| Formula | Space group | Functional | Result |
|---|---|---|---|
| tetragonal BaAuTe2 | I-42d | r²SCAN+rVV10 | Ba 5d projected DOS at the Fermi level (states/eV per Ba atom) 0.087; Au 5d projected DOS at the Fermi level (states/eV per Au atom) 0.15; Te 5s projected DOS at the Fermi level (states/eV per Te atom) 0.011; Te 5p projected DOS at the Fermi level (states/eV per Te atom) 0.30 |
| YAu2Al5 | Immm | r2SCAN meta-GGA | R(450 nm) 65 %; R(550 nm) 63 %; R(633 nm) 61 %; R(650 nm) 62 % |
| LaFeAs2 | Pmma | r2SCAN meta-GGA | occupied As 4s band center relative to the Fermi level -11.14 eV; number of electrons in occupied 4p states per As atom 3.6; occupied As 4p band center relative to the Fermi level -3.34 eV |
| NaGdBr4 | P-1 | r²SCAN+rVV10 | calculated lowest direct bandgap 3.12 eV |